Simulation summary

GGA-PBE gives ordered CdS0.75Se0.25 (Pm) a calculated minimum direct energy gap of 1.026 eV. MACE-MPA-0 (machine-learned potential) gives the scandium indium aluminum oxide ScInAl2O6 (R3) ((11-20) plane strained biaxially by +1%) a strain energy of 1.876 meV atom⁻¹ and an average in-plane stress (σxx + σyy)/2 (tensile > 0) of 2.874 GPa. r²SCAN gives the titanium tungsten niobium silicide TiW2NbSi4 (Pmm2) (+1% [010] uniaxial strain) an a-axis length of 3.105 angstrom, a b-axis lattice constant of 8.025 angstrom, a unit-cell edge length c of 4.802 angstrom, a crystal density of 8.616 g/cm³, an average nearest-neighbour interatomic distance of 2.600 angstrom and a shortest bond length from W to its first coordination sphere of 2.570 angstrom. GGA-PBE predicts that ordered In0.25Ga0.75As (Cm) has a shortest bond length from As to its first coordination sphere of 2.478 angstrom and a maximum distance from As to its first-shell neighbors of 2.642 angstrom.